Computed values

transition-state theory on optB88-vdW//r²SCAN+rVV10 (no better than guessing on published processes) gives the initial uptake of (1-ethyl-1,4-cyclohexadiene)(ethylbenzene)ruthenium after the inhibitor acetylacetone (enol) (100 Pa; a full layer wherever it stays) on bare Ru(0001) as against amorphous SiO₂ with 4.1 × 10¹⁴ OH/cm² (precursor supplied at 10 Pa) (remark: r2SCAN+rVV10 missed its lab check on sticking probabilities; first steps on ideal surfaces, not a film's selectivity; one patch of a glass that a learned potential made; the reference surface relaxed to a lower form; the slab has a lower form; this approach missed its lab check on selectivity; uptake on Ru(0001) is rough; uptake on SiO2 is rough) a log10 of the uptake rate on Ru(0001) over that on SiO2 (150 °C) of -19.7.